{"compound": "180° DW on (10-10) in wurtzite-type ZnS", "system": "IDB*-type zigzag inversion domain boundary", "method": "HSE06 on r2SCAN+rVV10 geometries", "remark": "not checked against measurements", "wall energy [mJ/m²]": 137.3, "barrier for the whole wall to move one step [mJ/m²]": 234.4}
{"compound": "substitutional F at the O site in a-InGaZnO with In:Ga:Zn = 10:1:1", "system": "in place of an O atom that was bonded to four In atoms at 2.09, 2.15, 2.26 and 2.42 Å", "method": "DD-PBE0", "remark": "a learned potential made the glass; not checked against measurements; one site in one model", "reaction energy of filling the O vacancy (negative if favourable) (from ½F2, charge 0 when empty and +1 when filled, Fermi level at the conduction band minimum) [eV]": -4.20, "reaction energy of filling the O vacancy (negative if favourable) (from ½F2, charge +2 when empty and +1 when filled, Fermi level at the conduction band minimum) [eV]": -4.58}
{"compound": "β-Si3N4(0001) with 6.0 NH2 and 6.0 NH per nm²", "system": "N atom (in ClH7HfN3Si; bonded to 2 H and Hf; accepting an H bond from N) of the adsorbed product of the step Hf-N-H* + SiH2Cl2 → Hf-N-SiH2Cl* + HCl (earlier: HfCl4 binds at N-H and loses Cl as HCl, then NH3 replaces the grafted group's Cl with NH2, releasing HCl (three times)), coverage 0.67 per nm²", "method": "r2SCAN+rVV10", "remark": "the product may have lower forms", "bond length N-H [Å]": 1.02, "bond length N-Hf [Å]": 2.13, "hydrogen-bond length from H to its acceptor (accepted from N) [Å]": 2.19, "height above the adsorbate-free surface's top heavy atom [Å]": 1.2}
{"compound": "bare Ru(0001)", "system": "reaction [C2F3O2]* + HfCl4 → Cl* + [C2F3O2]HfCl3* at a full inhibitor layer of CF3COOH (bound by CF3COOH → C2O2F3* + ½ H2; 6.3 per nm²), 1.57 nm² cell, gas at 10 Pa", "method": "transition-state theory on optB88-vdW//r2SCAN+rVV10", "remark": "not checked against measurements; a higher saddle may lie on the way; from a constrained structure, not a true saddle; with estimated vibrations", "log10 of the net rate per site in s⁻¹, ignoring competing reactions (150 °C)": -22.0, "log10 of the net rate per site in s⁻¹, ignoring competing reactions (250 °C)": -18.0, "log10 of the net rate per site in s⁻¹, ignoring competing reactions (350 °C)": -15.2}
{"compound": "In-Ga-Zn oxide (amorphous, 2:1:1 metal atomic ratio)", "system": "Zn atom (bonded to 4 O; to 5 O without the defect; 2.29 Å from the defect) at an O vacancy holding one H (charge -1; as H on metal; the missing O was bonded to 1 In, 1 Ga and 2 Zn; nearest metals In at 1.8 Å, Zn at 2.0 Å, Zn at 2.3 Å, Ga at 2.7 Å and Ga at 3.5 Å)", "method": "r2SCAN", "remark": "such values missed their lab check; a learned potential made the glass; it may ionize in a larger cell; metals trap two of the electrons, and in HSE06 such forms are almost never as stable as charge +1", "quadrupole coupling C_Q of ⁶⁷Zn [MHz]": -22.6, "field-gradient asymmetry η": 0.77}
{"compound": "InGaZnO4 (indium gallium zinc oxide)", "space_group": "P2/m", "system": "O-site N, ordered-cation cell, O site, neighbours 3 In + 1 Zn, d_avg = 2.12 Å, M = 1 μB (q = +4), M = 2 μB (q = +3), metastable at q = +3", "method": "r2SCAN", "remark": "it has rearranged away from the named sites; one charge is never the lowest (negative U); an unsure charge correction; such energies were too low in their lab check", "vertical photoionization energy (electron release from charge +3) [eV]": 1.31, "vertical emission energy if radiative (hole capture at charge +3) [eV]": 0.48}
{"compound": "clean NiSi(010) (Pnma setting, b the shortest axis)", "system": "N atom (bonded to 2 H and N, and to Si of the surface) of intact adsorbed N2H4, at a coverage of 0.89/nm²", "method": "RPBE ΔSCF on r2SCAN+rVV10 geometries", "remark": "not checked against measurements; the thin slab distorts; the surface is metastable, as it has a lower form; at best metastable, as a reacted form is lower", "core-level N 1s binding-energy shift (relative to N bonded to 2 H and N in gaseous N2H4, after adding the adsorbate-free surface's work function) [eV]": 0.08}
{"compound": "amorphous SiO2 surface bearing 4.1 OH groups per nm²", "system": "reaction O-H* + MoF6 → O-MoF5* + HF at a full inhibitor layer of acetylacetone (enol) (bound by Hacac → C5H7O2* + H*; 0.7 per nm²), surface cell area 1.45 nm², p = 10 Pa", "method": "transition-state theory on HSE06-D3(BJ)//r2SCAN+rVV10", "remark": "not checked against measurements; one patch of a glass that a learned potential made; the slab has a lower form; with estimated vibrations", "Arrhenius activation energy of the reaction from the adsorbed state (400 °C) [eV]": 0.87, "log10 of the rate constant of the reaction from the adsorbed state in s⁻¹ (400 °C)": 5.9, "log10 of the reverse rate constant in s⁻¹ (400 °C)": 7.2, "Arrhenius activation energy of desorption of the gaseous product (400 °C) [eV]": 0.27, "log10 of the rate constant of desorption of the gaseous product in s⁻¹ (400 °C)": 13.1, "log10 of the reaction probability per collision (400 °C)": -4.9}
{"compound": "gaseous GaHBr⁺", "system": "singlet, cation of: bromohydridogallium", "method": "ωB97X-D3(BJ)", "harmonic wavenumber (mode 1 of 4 in ascending order) [cm-1]": 394, "harmonic wavenumber (mode 2 of 4 in ascending order) [cm-1]": 463, "harmonic wavenumber (mode 3 of 4 in ascending order) [cm-1]": 465, "harmonic wavenumber (mode 4 of 4 in ascending order) [cm-1]": 2186}
{"compound": "reaction Al(CH3)(Cp)* → Al(Cp)* + CH3* on Al/Sc-terminated Al3Sc(111)", "method": "r2SCAN+rVV10//rev-vdW-DF2", "remark": "the same calculation in rev-vdW-DF2 missed its lab check", "activation barrier from the adsorbed reactant [eV]": 0.63}
{"compound": "gas-phase dissociation SbCl2(NMe2)⁻ → SbCl2⁻ + NMe2", "method": "ωB97M-V//ωB97X-D3(BJ)", "remark": "not checked against measurements; a ground state's spin is unsure", "dissociation energy at 0 K [eV]": 1.95}
{"compound": "EI fragmentation BeI + e⁻ → I⁺ + Be + 2e⁻ in the gas phase", "method": "ωB97M-V//ωB97X-D3(BJ)", "remark": "not checked against measurements", "thermochemical threshold energy at 0 K [eV]": 12.45}
{"compound": "AgO (silver monoxide)", "space_group": "P42/mmc", "system": "DFT-r2SCAN optimised crystal structure", "method": "r2SCAN + SOC", "ballistic conductance per area (across the (001) plane) [×10¹⁵ S/m²]": 0.507, "ballistic conductance per area (across the (100) plane) [×10¹⁵ S/m²]": 0.342, "ballistic conductance per area (across the (110) plane) [×10¹⁵ S/m²]": 0.355, "ballistic conductance per area (across the (101) plane) [×10¹⁵ S/m²]": 0.420, "ballistic conductance per area (across the (111) plane) [×10¹⁵ S/m²]": 0.401}
{"compound": "the reaction Al(CH3CH(CH2)CH3)I2* → AlI2* + CH3CH(CH2)CH3* on Al-terminated θ-CuAl2(001)", "method": "r2SCAN+rVV10//rev-vdW-DF2", "remark": "this method puts whole depositions too far uphill", "reaction energy (each species adsorbed separately) [eV]": 0.17}
{"compound": "HfO2(-111) (monoclinic, clean surface)", "system": "ordered monolayer of the thiol C10H5F17S (R-SH → RS* + H*, R = 1H,1H,2H,2H-perfluorodecyl, H* on a surface anion), areal density 2.29 nm⁻², 1-molecule supercell", "method": "r2SCAN+rVV10 on rev-vdW-DF2 geometries", "remark": "not checked against measurements", "reaction energy per molecule (from the uncoated surface and the gas, negative if favourable) [eV]": -2.58}
{"compound": "gas-phase dissociative electron attachment e⁻ + InH2(OSiMe3) → InH2 + OSiMe3⁻", "method": "CCSD(T)//ωB97X-D3(BJ)", "remark": "not checked against measurements", "thermochemical threshold energy at 0 K [eV]": 1.22}